Relaxed structures from a DFT study of these cases:
- a 2-atom Mo cluster on bare IrO2(110)
- a single Mo adatom on bare IrO2(110)
- a 3-atom Mo cluster on bare IrO2(110)
- a 4-atom Mo cluster on bare IrO2(110)
- a 5-atom Mo cluster on bare IrO2(110)
- a 6-atom Mo cluster on bare IrO2(110)

They can include metastable forms and reference structures, such as a clean host or a free molecule. Learned potentials proposed many of the starting structures, and made any amorphous part.

A slab (Ir36Mo2O72, net moment 0.9 μB), relaxed in r2SCAN+rVV10 with the first 36 atoms held:
110
Lattice="11.395 0 0 -4.3741 10.5221 0 0 0 27.2" pbc="T T F"
O 0 0 2
O 8.767 1.754 2
O 6.139 3.507 2
O 3.51 5.261 2
O 0.882 7.015 2
O -1.746 8.768 2
O 2.398 0.748 3.21
Ir 4.383 0.877 3.21
Ir 10.081 0.877 3.21
O 6.369 1.006 3.21
O -0.23 2.501 3.21
Ir 1.755 2.63 3.21
Ir 7.453 2.63 3.21
O 3.741 2.76 3.21
O 8.536 4.255 3.21
Ir -0.873 4.384 3.21
Ir 4.824 4.384 3.21
O 1.112 4.514 3.21
O 5.908 6.008 3.21
Ir 2.196 6.138 3.21
Ir 7.894 6.138 3.21
O -1.516 6.267 3.21
O 3.28 7.762 3.21
Ir -0.432 7.892 3.21
Ir 5.266 7.892 3.21
O 7.251 8.021 3.21
O 0.652 9.516 3.21
Ir -3.06 9.645 3.21
Ir 2.638 9.645 3.21
O 4.623 9.775 3.21
O 0 0 4.419
O 8.767 1.754 4.419
O 6.139 3.507 4.419
O 3.51 5.261 4.419
O 0.882 7.015 4.419
O -1.746 8.768 4.419
O 4.507 1.063 5.118
O 1.876 2.836 5.124
O -0.75 4.588 5.13
O 8.043 6.362 5.128
O 5.407 8.084 5.13
O 2.774 9.825 5.124
O 8.183 3.719 6.247
O 5.549 5.476 6.248
Ir 5.741 0.056 6.326
O 2.021 0.2 6.276
Ir 3.104 1.816 6.327
O -0.602 1.961 6.274
Ir 0.489 3.576 6.347
Ir 6.194 3.591 6.314
Ir -2.132 5.342 6.35
Ir 6.633 7.097 6.349
O 2.924 7.212 6.275
Ir 3.996 8.839 6.347
O 0.291 8.958 6.276
Ir 0.033 0.082 6.376
O 6.823 1.698 6.419
Ir 8.813 1.834 6.375
O 4.205 3.446 6.42
Ir 3.567 5.334 6.375
Ir 0.945 7.077 6.376
Ir -1.697 8.842 6.37
O 1.581 5.194 6.453
O -1.044 6.96 6.454
O 7.709 8.722 6.453
O 5.07 10.469 6.451
O 4.334 0.799 7.507
O 1.708 2.571 7.554
O -0.919 4.309 7.58
O 7.885 6.124 7.574
O 5.215 7.824 7.58
O 2.602 9.581 7.553
O 6.398 3.896 8.203
O 8.931 1.974 8.342
O 3.651 5.5 8.342
O -1.647 8.917 8.332
O 0.082 0.195 8.354
O 1.032 7.168 8.354
O 6.436 1.143 9.249
O 3.839 2.875 9.246
O -1.399 6.386 9.449
Ir 4.438 0.961 9.518
Ir 7.489 2.917 9.481
Ir -0.774 4.498 9.499
Ir 5.075 4.528 9.48
O 1.197 4.606 9.535
Ir 8.01 6.312 9.482
Ir 5.332 8.026 9.499
O 7.315 8.174 9.45
O 4.674 9.889 9.536
Ir 10.142 0.965 9.602
Ir 1.829 2.727 9.577
Ir 2.255 6.228 9.603
Ir -0.352 7.998 9.564
Ir -2.994 9.76 9.563
Ir 2.697 9.752 9.578
O 2.466 0.838 9.679
O 0.708 9.616 9.684
O -0.143 2.613 9.808
O 8.63 4.458 9.806
O 6.059 6.173 9.807
O 3.35 7.885 9.808
O 0.033 0.036 10.748
O 0.903 7.059 10.749
O -1.73 8.793 10.715
O 8.492 1.728 10.855
O 3.59 4.995 10.855
Mo 6.555 1.433 11.194
Mo 4.072 3.092 11.191
O 5.292 2.235 12.395

A slab (Ir36Mo2O72), relaxed in RPBE with the first 36 atoms held:
110
Lattice="11.395 0 0 -4.3741 10.5221 0 0 0 27.2" pbc="T T F"
O 0 0 2
O 8.767 1.754 2
O 6.139 3.507 2
O 3.51 5.261 2
O 0.882 7.015 2
O -1.746 8.768 2
O 2.398 0.748 3.21
Ir 4.383 0.877 3.21
Ir 10.081 0.877 3.21
O 6.369 1.006 3.21
O -0.23 2.501 3.21
Ir 1.755 2.63 3.21
Ir 7.453 2.63 3.21
O 3.741 2.76 3.21
O 8.536 4.255 3.21
Ir -0.873 4.384 3.21
Ir 4.824 4.384 3.21
O 1.112 4.514 3.21
O 5.908 6.008 3.21
Ir 2.196 6.138 3.21
Ir 7.894 6.138 3.21
O -1.516 6.267 3.21
O 3.28 7.762 3.21
Ir -0.432 7.892 3.21
Ir 5.266 7.892 3.21
O 7.251 8.021 3.21
O 0.652 9.516 3.21
Ir -3.06 9.645 3.21
Ir 2.638 9.645 3.21
O 4.623 9.775 3.21
O 0 0 4.419
O 8.767 1.754 4.419
O 6.139 3.507 4.419
O 3.51 5.261 4.419
O 0.882 7.015 4.419
O -1.746 8.768 4.419
O 4.501 1.074 5.168
O 1.83 2.8 5.176
O -0.761 4.573 5.192
O 8.025 6.314 5.192
O 5.393 8.025 5.176
O 2.775 9.83 5.168
Ir 0.031 0.043 6.447
Ir 5.725 0.042 6.403
O 2.017 0.178 6.367
Ir 3.089 1.802 6.408
Ir 8.8 1.797 6.43
O -0.612 1.931 6.373
Ir 0.458 3.558 6.442
Ir 6.165 3.555 6.43
O 8.156 3.685 6.374
Ir 3.538 5.306 6.447
O 5.528 5.437 6.373
Ir 6.62 7.05 6.442
Ir 0.912 7.053 6.435
O 2.901 7.192 6.367
Ir -1.722 8.811 6.435
Ir 3.988 8.805 6.408
O 0.271 8.945 6.36
O 6.811 1.668 6.472
O 4.174 3.422 6.491
O 1.551 5.171 6.51
Ir -2.159 5.303 6.458
O -1.076 6.927 6.521
O 7.69 8.678 6.51
O 5.068 10.428 6.491
O 4.349 0.899 7.636
O 2.671 9.622 7.636
O 1.703 2.562 7.691
O -0.91 4.332 7.734
O 7.859 6.083 7.734
O 5.222 7.817 7.691
O 8.881 1.875 8.437
O 6.207 3.659 8.437
O 0.923 7.029 8.443
O -1.749 8.811 8.443
O 0.052 0.074 8.492
O 3.559 5.337 8.492
O 6.431 1.099 9.444
O 0.705 9.595 9.468
Ir 7.553 2.781 9.647
Ir 4.4 0.991 9.717
Ir 1.783 2.744 9.671
Ir -0.82 4.478 9.73
Ir 7.961 6.223 9.73
Ir -0.414 7.918 9.653
Ir 5.36 7.96 9.671
Ir 2.737 9.705 9.717
Ir 10.132 0.934 9.778
O 3.756 2.848 9.821
Ir 4.858 4.453 9.778
O 1.158 4.618 9.849
Ir 2.283 6.246 9.783
O 7.33 8.104 9.849
Ir -2.993 9.767 9.783
O 4.699 9.822 9.82
O 2.441 0.879 9.86
O -0.191 2.591 9.877
O 8.605 4.357 9.942
O 5.977 6.079 9.877
O -1.469 6.338 9.92
O 3.385 7.852 9.86
O 0.052 0.081 10.991
O 8.569 1.662 11.013
O 6.13 3.29 11.013
O 3.566 5.34 10.991
O 1.014 7.421 11.028
O -1.422 9.046 11.028
Mo 6.429 1.095 11.431
Mo 0.696 9.581 11.449

A slab (Ir36Mo2O72), relaxed in PBEsol with the first 36 atoms held:
110
Lattice="11.395 0 0 -4.3741 10.5221 0 0 0 27.2" pbc="T T F"
O 0 0 2
O 8.767 1.754 2
O 6.139 3.507 2
O 3.51 5.261 2
O 0.882 7.015 2
O -1.746 8.768 2
O 2.398 0.748 3.21
Ir 4.383 0.877 3.21
Ir 10.081 0.877 3.21
O 6.369 1.006 3.21
O -0.23 2.501 3.21
Ir 1.755 2.63 3.21
Ir 7.453 2.63 3.21
O 3.741 2.76 3.21
O 8.536 4.255 3.21
Ir -0.873 4.384 3.21
Ir 4.824 4.384 3.21
O 1.112 4.514 3.21
O 5.908 6.008 3.21
Ir 2.196 6.138 3.21
Ir 7.894 6.138 3.21
O -1.516 6.267 3.21
O 3.28 7.762 3.21
Ir -0.432 7.892 3.21
Ir 5.266 7.892 3.21
O 7.251 8.021 3.21
O 0.652 9.516 3.21
Ir -3.06 9.645 3.21
Ir 2.638 9.645 3.21
O 4.623 9.775 3.21
O 0 0 4.419
O 8.767 1.754 4.419
O 6.139 3.507 4.419
O 3.51 5.261 4.419
O 0.882 7.015 4.419
O -1.746 8.768 4.419
O 4.514 1.091 5.126
O 1.845 2.823 5.133
O -0.745 4.597 5.147
O 8.041 6.338 5.147
O 5.408 8.048 5.133
O 2.785 9.849 5.126
Ir 5.734 0.054 6.319
O 2.021 0.186 6.29
Ir 3.094 1.816 6.322
O -0.607 1.938 6.294
O 8.161 3.693 6.296
O 5.532 5.445 6.294
O 2.906 7.199 6.291
Ir 3.999 8.815 6.322
O 0.277 8.954 6.287
Ir 0.039 0.054 6.38
O 6.821 1.684 6.404
Ir 8.809 1.809 6.362
O 4.183 3.437 6.426
Ir 0.466 3.569 6.355
Ir 6.173 3.568 6.362
O 1.56 5.186 6.445
Ir -2.151 5.316 6.369
Ir 3.546 5.318 6.38
Ir 0.921 7.065 6.368
Ir 6.627 7.061 6.355
O 7.7 8.693 6.445
Ir -1.715 8.823 6.368
O 5.079 10.443 6.426
O -1.066 6.942 6.458
O 4.345 0.895 7.508
O 2.668 9.617 7.508
O 1.696 2.551 7.559
O -0.918 4.32 7.596
O 7.852 6.072 7.596
O 5.215 7.806 7.559
O 8.903 1.903 8.315
O 6.224 3.69 8.315
O 0.943 7.054 8.325
O -1.733 8.84 8.325
O 0.071 0.101 8.363
O 3.576 5.365 8.363
O 6.449 1.126 9.235
O 0.731 9.634 9.263
Ir 4.418 1.028 9.523
Ir 1.802 2.782 9.495
Ir 7.573 2.811 9.472
Ir -0.797 4.514 9.543
Ir 7.985 6.258 9.543
Ir -0.389 7.956 9.482
Ir 5.387 7.993 9.495
Ir 2.764 9.735 9.523
Ir 10.15 0.965 9.598
O 3.773 2.879 9.631
Ir 4.879 4.482 9.598
Ir 2.308 6.286 9.604
Ir -2.966 9.805 9.605
O 4.72 9.85 9.63
O 2.465 0.918 9.668
O -0.17 2.628 9.682
O 8.628 4.391 9.738
O 1.176 4.651 9.663
O 6.002 6.113 9.682
O -1.447 6.37 9.725
O 3.412 7.89 9.668
O 7.353 8.133 9.663
O 0.075 0.115 10.77
O 8.582 1.674 10.781
O 6.136 3.306 10.781
O 3.588 5.374 10.77
O 1.059 7.482 10.798
O -1.382 9.111 10.798
Mo 6.447 1.123 11.194
Mo 0.721 9.62 11.214

A slab (Ir36Mo3O72, net moment 2.2 μB), relaxed in r2SCAN+rVV10 with the first 36 atoms held:
111
Lattice="11.395 0 0 -4.3741 10.5221 0 0 0 27.2" pbc="T T F"
O 0 0 2
O 8.767 1.754 2
O 6.139 3.507 2
O 3.51 5.261 2
O 0.882 7.015 2
O -1.746 8.768 2
O 2.398 0.748 3.21
Ir 4.383 0.877 3.21
Ir 10.081 0.877 3.21
O 6.369 1.006 3.21
O -0.23 2.501 3.21
Ir 1.755 2.63 3.21
Ir 7.453 2.63 3.21
O 3.741 2.76 3.21
O 8.536 4.255 3.21
Ir -0.873 4.384 3.21
Ir 4.824 4.384 3.21
O 1.112 4.514 3.21
O 5.908 6.008 3.21
Ir 2.196 6.138 3.21
Ir 7.894 6.138 3.21
O -1.516 6.267 3.21
O 3.28 7.762 3.21
Ir -0.432 7.892 3.21
Ir 5.266 7.892 3.21
O 7.251 8.021 3.21
O 0.652 9.516 3.21
Ir -3.06 9.645 3.21
Ir 2.638 9.645 3.21
O 4.623 9.775 3.21
O 0 0 4.419
O 8.767 1.754 4.419
O 6.139 3.507 4.419
O 3.51 5.261 4.419
O 0.882 7.015 4.419
O -1.746 8.768 4.419
O 4.438 0.982 5.119
O 1.792 2.739 5.125
O -0.792 4.53 5.135
O 7.995 6.265 5.134
O 5.358 7.968 5.12
O 2.706 9.732 5.114
Ir 5.717 0.037 6.321
O 2.008 0.164 6.326
Ir 3.085 1.788 6.326
O -0.625 1.92 6.307
O 8.146 3.675 6.322
O 5.52 5.425 6.305
Ir 6.615 7.041 6.348
O 2.891 7.18 6.321
Ir 3.983 8.797 6.31
O 0.265 8.935 6.325
Ir 0.021 0.036 6.37
O 6.802 1.663 6.374
Ir 8.792 1.79 6.356
O 4.168 3.414 6.393
Ir 0.451 3.548 6.351
Ir 6.157 3.548 6.357
O 1.544 5.166 6.425
Ir -2.164 5.297 6.368
Ir 3.533 5.297 6.371
O -1.08 6.921 6.438
Ir 0.903 7.049 6.381
O 7.691 8.671 6.426
Ir -1.72 8.803 6.377
O 5.061 10.424 6.383
O 4.371 0.913 7.524
O 5.232 7.84 7.548
O 2.681 9.642 7.497
O 1.71 2.57 7.555
O -0.911 4.331 7.597
O 7.855 6.085 7.598
O 0.031 0.089 8.342
O 8.868 1.879 8.313
O 6.2 3.663 8.313
O 3.578 5.354 8.346
O 0.91 7.034 8.364
O -1.72 8.816 8.363
O 6.413 1.096 9.269
O 0.719 9.573 9.382
Ir 1.78 2.715 9.472
Ir 7.543 2.79 9.471
Ir -0.826 4.469 9.528
Ir 7.927 6.22 9.528
Ir 5.324 7.949 9.467
Ir 2.747 9.726 9.497
Ir 10.124 0.935 9.59
Ir 4.397 0.956 9.564
O 3.747 2.837 9.604
Ir 4.838 4.442 9.595
O 1.158 4.577 9.586
O 5.942 6.07 9.648
Ir 2.266 6.172 9.601
Ir -0.427 7.911 9.559
O 7.285 8.097 9.594
Ir -3.061 9.745 9.594
O 4.701 9.826 9.591
O 2.409 0.843 9.667
O -0.196 2.579 9.656
O 8.599 4.364 9.749
O -1.504 6.327 9.71
O 3.354 7.821 9.661
O 0.02 0.072 10.778
O 3.547 5.293 10.781
O 8.588 1.693 10.851
O 6.136 3.354 10.854
O 0.865 6.978 10.931
O -1.639 8.985 10.887
Mo 6.564 1.337 11.207
Mo 1.203 8.912 11.257
Mo -0.469 10.282 11.815

A slab (Ir36Mo3O72, net moment 2.9 μB), relaxed in r2SCAN+rVV10 with the first 36 atoms held:
111
Lattice="11.395 0 0 -4.3741 10.5221 0 0 0 27.2" pbc="T T F"
O 0 0 2
O 8.767 1.754 2
O 6.139 3.507 2
O 3.51 5.261 2
O 0.882 7.015 2
O -1.746 8.768 2
O 2.398 0.748 3.21
Ir 4.383 0.877 3.21
Ir 10.081 0.877 3.21
O 6.369 1.006 3.21
O -0.23 2.501 3.21
Ir 1.755 2.63 3.21
Ir 7.453 2.63 3.21
O 3.741 2.76 3.21
O 8.536 4.255 3.21
Ir -0.873 4.384 3.21
Ir 4.824 4.384 3.21
O 1.112 4.514 3.21
O 5.908 6.008 3.21
Ir 2.196 6.138 3.21
Ir 7.894 6.138 3.21
O -1.516 6.267 3.21
O 3.28 7.762 3.21
Ir -0.432 7.892 3.21
Ir 5.266 7.892 3.21
O 7.251 8.021 3.21
O 0.652 9.516 3.21
Ir -3.06 9.645 3.21
Ir 2.638 9.645 3.21
O 4.623 9.775 3.21
O 0 0 4.419
O 8.767 1.754 4.419
O 6.139 3.507 4.419
O 3.51 5.261 4.419
O 0.882 7.015 4.419
O -1.746 8.768 4.419
O 4.446 0.986 5.12
O 1.804 2.756 5.123
O -0.776 4.551 5.133
O 8.011 6.293 5.133
O 5.363 7.982 5.123
O 2.715 9.745 5.12
Ir 5.727 0.043 6.332
O 2.014 0.176 6.315
Ir 3.092 1.802 6.324
O -0.616 1.929 6.299
Ir 0.458 3.559 6.349
O 8.155 3.683 6.308
O 5.528 5.433 6.298
Ir 6.621 7.051 6.35
O 2.899 7.19 6.313
Ir 3.988 8.808 6.323
O 0.271 8.944 6.309
Ir 0.029 0.045 6.371
O 6.812 1.67 6.386
Ir 8.801 1.798 6.356
O 4.176 3.425 6.394
Ir 6.166 3.556 6.356
O 1.553 5.176 6.428
Ir -2.156 5.308 6.365
Ir 3.541 5.306 6.371
O -1.073 6.932 6.439
Ir 0.912 7.059 6.373
O 7.694 8.682 6.43
Ir -1.717 8.814 6.373
O 5.069 10.432 6.393
O 4.385 0.953 7.526
O 2.704 9.669 7.521
O 1.714 2.577 7.554
O -0.914 4.326 7.595
O 7.855 6.079 7.595
O 5.231 7.833 7.555
O 0.043 0.095 8.346
O 8.895 1.894 8.311
O 6.221 3.683 8.31
O 3.587 5.344 8.345
O 0.94 7.062 8.334
O -1.721 8.845 8.333
O 0.719 9.611 9.187
O 6.44 1.116 9.286
Ir 1.821 2.746 9.471
Ir 7.58 2.822 9.459
Ir -0.79 4.508 9.524
Ir 7.974 6.262 9.524
Ir -0.367 7.988 9.499
Ir 5.346 7.997 9.472
O 2.446 0.873 9.644
Ir 4.437 0.952 9.561
Ir 10.147 0.957 9.597
O -0.166 2.61 9.644
O 3.789 2.858 9.625
Ir 4.873 4.476 9.596
O 1.19 4.617 9.6
O 5.982 6.11 9.644
Ir 2.304 6.227 9.585
O 3.374 7.856 9.648
O 7.317 8.133 9.604
Ir 2.691 9.731 9.561
Ir -3.017 9.782 9.585
O 4.698 9.857 9.631
O 8.633 4.399 9.719
O -1.444 6.377 9.696
O 0.066 0.11 10.777
O 8.638 1.744 10.843
O 6.176 3.385 10.841
O 3.584 5.358 10.775
O -1.508 9.052 10.84
O 1.025 7.29 10.853
Mo 6.605 1.362 11.215
Mo 1.567 8.978 11.74
Mo -0.219 10.216 11.779

A slab (Ir36Mo3O72, net moment 2.2 μB), relaxed in r2SCAN+rVV10 with the first 36 atoms held:
111
Lattice="11.395 0 0 -4.3741 10.5221 0 0 0 27.2" pbc="T T F"
O 0 0 2
O 8.767 1.754 2
O 6.139 3.507 2
O 3.51 5.261 2
O 0.882 7.015 2
O -1.746 8.768 2
O 2.398 0.748 3.21
Ir 4.383 0.877 3.21
Ir 10.081 0.877 3.21
O 6.369 1.006 3.21
O -0.23 2.501 3.21
Ir 1.755 2.63 3.21
Ir 7.453 2.63 3.21
O 3.741 2.76 3.21
O 8.536 4.255 3.21
Ir -0.873 4.384 3.21
Ir 4.824 4.384 3.21
O 1.112 4.514 3.21
O 5.908 6.008 3.21
Ir 2.196 6.138 3.21
Ir 7.894 6.138 3.21
O -1.516 6.267 3.21
O 3.28 7.762 3.21
Ir -0.432 7.892 3.21
Ir 5.266 7.892 3.21
O 7.251 8.021 3.21
O 0.652 9.516 3.21
Ir -3.06 9.645 3.21
Ir 2.638 9.645 3.21
O 4.623 9.775 3.21
O 0 0 4.419
O 8.767 1.754 4.419
O 6.139 3.507 4.419
O 3.51 5.261 4.419
O 0.882 7.015 4.419
O -1.746 8.768 4.419
O 4.479 1.045 5.134
O 1.873 2.782 5.134
O -0.764 4.485 5.119
O 7.979 6.251 5.113
O 5.333 8.016 5.118
O 2.688 9.773 5.125
O 2.014 0.177 6.31
O -0.614 1.927 6.295
Ir 0.482 3.542 6.348
O 8.152 3.682 6.31
Ir -2.15 5.298 6.31
O 5.527 5.437 6.322
Ir 6.606 7.061 6.321
O 2.896 7.188 6.316
Ir 3.972 8.812 6.326
O 0.263 8.943 6.3
Ir 5.713 0.049 6.35
Ir 0.024 0.051 6.356
O 6.806 1.668 6.437
Ir 3.099 1.799 6.368
Ir 8.794 1.799 6.371
O 4.182 3.423 6.45
Ir 6.165 3.551 6.381
O 1.558 5.173 6.439
Ir 3.543 5.305 6.377
O -1.071 6.925 6.394
Ir 0.909 7.06 6.37
O 7.69 8.687 6.386
Ir -1.716 8.814 6.355
O 5.055 10.438 6.4
O -0.914 4.32 7.547
O 7.939 6.136 7.497
O 5.257 7.934 7.524
O 4.343 0.82 7.597
O 1.713 2.572 7.597
O 2.587 9.577 7.555
O 0.074 0.176 8.31
O 8.846 1.866 8.344
O 0.926 7.124 8.34
O -1.632 8.914 8.31
O 6.181 3.55 8.364
O 3.552 5.332 8.362
O 7.31 8.135 9.265
O 5.989 6.091 9.387
Ir 4.445 0.987 9.525
Ir 1.804 2.739 9.526
Ir -0.799 4.468 9.465
Ir 8.017 6.243 9.496
Ir -2.954 9.83 9.468
Ir 2.679 9.755 9.471
Ir 10.111 0.96 9.592
O 6.429 1.094 9.586
O -0.181 2.587 9.643
Ir 7.538 2.69 9.601
Ir 4.845 4.429 9.559
O 1.161 4.615 9.593
O -1.423 6.344 9.586
Ir 2.211 6.263 9.592
Ir -0.374 7.976 9.588
Ir 5.294 7.995 9.564
O 4.645 9.876 9.601
O 2.475 0.881 9.739
O 3.767 2.845 9.712
O 8.625 4.339 9.659
O 3.307 7.882 9.667
O 0.702 9.618 9.652
O 8.821 1.813 10.78
O 0.918 7.112 10.777
O -1.905 8.736 10.845
O 7.038 10.402 10.846
O 6.137 3.496 10.932
O 3.63 5.499 10.886
Mo 7.46 8.368 11.204
Mo 6.475 5.429 11.261
Mo 4.801 6.793 11.821

A slab (Ir36Mo3O72, net moment 2.1 μB), relaxed in r2SCAN+rVV10 with the first 36 atoms held:
111
Lattice="11.395 0 0 -4.3741 10.5221 0 0 0 27.2" pbc="T T F"
O 0 0 2
O 8.767 1.754 2
O 6.139 3.507 2
O 3.51 5.261 2
O 0.882 7.015 2
O -1.746 8.768 2
O 2.398 0.748 3.21
Ir 4.383 0.877 3.21
Ir 10.081 0.877 3.21
O 6.369 1.006 3.21
O -0.23 2.501 3.21
Ir 1.755 2.63 3.21
Ir 7.453 2.63 3.21
O 3.741 2.76 3.21
O 8.536 4.255 3.21
Ir -0.873 4.384 3.21
Ir 4.824 4.384 3.21
O 1.112 4.514 3.21
O 5.908 6.008 3.21
Ir 2.196 6.138 3.21
Ir 7.894 6.138 3.21
O -1.516 6.267 3.21
O 3.28 7.762 3.21
Ir -0.432 7.892 3.21
Ir 5.266 7.892 3.21
O 7.251 8.021 3.21
O 0.652 9.516 3.21
Ir -3.06 9.645 3.21
Ir 2.638 9.645 3.21
O 4.623 9.775 3.21
O 0 0 4.419
O 8.767 1.754 4.419
O 6.139 3.507 4.419
O 3.51 5.261 4.419
O 0.882 7.015 4.419
O -1.746 8.768 4.419
O 4.477 1.046 5.123
O 1.882 2.827 5.127
O -0.741 4.576 5.127
O 8.014 6.289 5.123
O 5.377 8.043 5.116
O 2.735 9.807 5.116
Ir 5.74 0.056 6.329
O 2.02 0.195 6.285
Ir 3.107 1.819 6.343
O -0.601 1.945 6.291
Ir 0.484 3.571 6.348
O 8.171 3.694 6.285
Ir -2.141 5.321 6.343
O 5.54 5.449 6.291
Ir 6.615 7.075 6.329
O 2.908 7.206 6.277
Ir 3.988 8.823 6.319
O 0.277 8.961 6.291
Ir 0.039 0.062 6.364
O 6.823 1.68 6.428
Ir 8.809 1.813 6.364
O 4.199 3.439 6.449
Ir 6.189 3.565 6.373
O 1.569 5.197 6.448
Ir 3.556 5.324 6.372
O -1.065 6.951 6.449
Ir 0.923 7.081 6.372
O 7.699 8.699 6.428
Ir -1.712 8.838 6.373
O 5.073 10.449 6.412
O 5.259 7.873 7.524
O 2.623 9.632 7.524
O 4.342 0.807 7.557
O 1.713 2.564 7.57
O -0.918 4.319 7.57
O 7.845 6.074 7.557
O 0.114 0.14 8.33
O 8.852 1.913 8.33
O 6.249 3.651 8.342
O 3.611 5.406 8.328
O 0.977 7.164 8.328
O -1.656 8.926 8.342
Ir 4.466 1.046 9.468
Ir 10.216 1.079 9.493
Ir 1.863 2.799 9.477
O 3.843 2.919 9.528
Ir -0.759 4.549 9.477
O 1.214 4.666 9.536
Ir 8.019 6.279 9.469
O -1.408 6.423 9.528
O 4.73 9.936 9.479
O 2.494 0.907 9.64
O 6.433 1.172 9.606
Ir 7.519 2.794 9.591
O 8.646 4.405 9.64
Ir 4.929 4.544 9.572
Ir 2.287 6.274 9.552
O 3.376 7.905 9.6
Ir -0.324 8.049 9.572
Ir 5.422 8.009 9.556
O 7.38 8.144 9.607
Ir -2.935 9.77 9.591
Ir 2.686 9.834 9.556
O -0.102 2.693 9.694
O 6.036 6.152 9.665
O 0.735 9.689 9.665
O 3.6 5.411 10.734
O 0.986 7.155 10.734
O 6.212 3.648 10.759
O -1.645 8.89 10.759
O 0.079 0.172 10.904
O 8.895 1.893 10.903
Mo 4.178 9.11 11.349
Mo 9.919 0.634 11.975
Mo 4.694 9.883 13.686

A slab (Ir36Mo3O72, net moment 1 μB), relaxed in r2SCAN+rVV10 with the first 36 atoms held:
111
Lattice="11.395 0 0 -4.3741 10.5221 0 0 0 27.2" pbc="T T F"
O 0 0 2
O 8.767 1.754 2
O 6.139 3.507 2
O 3.51 5.261 2
O 0.882 7.015 2
O -1.746 8.768 2
O 2.398 0.748 3.21
Ir 4.383 0.877 3.21
Ir 10.081 0.877 3.21
O 6.369 1.006 3.21
O -0.23 2.501 3.21
Ir 1.755 2.63 3.21
Ir 7.453 2.63 3.21
O 3.741 2.76 3.21
O 8.536 4.255 3.21
Ir -0.873 4.384 3.21
Ir 4.824 4.384 3.21
O 1.112 4.514 3.21
O 5.908 6.008 3.21
Ir 2.196 6.138 3.21
Ir 7.894 6.138 3.21
O -1.516 6.267 3.21
O 3.28 7.762 3.21
Ir -0.432 7.892 3.21
Ir 5.266 7.892 3.21
O 7.251 8.021 3.21
O 0.652 9.516 3.21
Ir -3.06 9.645 3.21
Ir 2.638 9.645 3.21
O 4.623 9.775 3.21
O 0 0 4.419
O 8.767 1.754 4.419
O 6.139 3.507 4.419
O 3.51 5.261 4.419
O 0.882 7.015 4.419
O -1.746 8.768 4.419
O 4.499 1.077 5.134
O 1.893 2.81 5.133
O -0.751 4.503 5.119
O 8.005 6.291 5.112
O 5.368 8.066 5.117
O 2.701 9.794 5.125
O 2.019 0.184 6.3
O -0.609 1.933 6.285
Ir 0.487 3.548 6.348
O 8.157 3.691 6.299
Ir -2.144 5.305 6.308
O 5.534 5.447 6.307
Ir 6.611 7.069 6.319
O 2.904 7.195 6.304
Ir 3.976 8.819 6.324
O 0.267 8.95 6.288
Ir 0.028 0.057 6.355
Ir 5.717 0.055 6.351
O 6.81 1.674 6.441
Ir 3.104 1.806 6.367
Ir 8.798 1.807 6.37
Ir 6.17 3.558 6.379
O 1.563 5.179 6.442
Ir 3.548 5.312 6.375
O -1.065 6.93 6.401
Ir 0.915 7.066 6.37
O 7.695 8.694 6.388
Ir -1.711 8.82 6.354
O 5.058 10.445 6.41
O 4.188 3.43 6.455
O -0.927 4.3 7.547
O 7.943 6.138 7.497
O 5.255 7.934 7.521
O 4.339 0.813 7.597
O 1.707 2.567 7.598
O 2.567 9.547 7.556
O 0.079 0.186 8.309
O 8.852 1.879 8.341
O 0.933 7.134 8.338
O -1.622 8.925 8.309
O 6.189 3.565 8.362
O 3.56 5.345 8.361
O 7.316 8.144 9.252
O 5.992 6.105 9.386
Ir 4.451 0.998 9.524
Ir 1.811 2.748 9.524
Ir -0.792 4.479 9.463
Ir 8.022 6.252 9.495
Ir -2.947 9.838 9.466
Ir 2.684 9.768 9.469
Ir 10.117 0.972 9.588
O 6.435 1.106 9.575
O -0.175 2.598 9.642
Ir 7.544 2.701 9.596
Ir 4.85 4.44 9.557
O 1.169 4.626 9.58
Ir 2.218 6.272 9.59
O -1.417 6.355 9.579
Ir -0.367 7.986 9.587
Ir 5.3 8.011 9.558
O 4.651 9.891 9.588
O 2.481 0.891 9.746
O 3.773 2.855 9.708
O 8.633 4.349 9.661
O 3.314 7.893 9.671
O 0.708 9.628 9.652
O 8.824 1.82 10.776
O 0.923 7.121 10.773
O -1.891 8.753 10.837
O 7.041 10.411 10.844
O 6.143 3.507 10.931
O 3.629 5.494 10.896
Mo 6.47 5.436 11.249
Mo 7.45 8.38 11.191
Mo 4.788 6.805 11.821
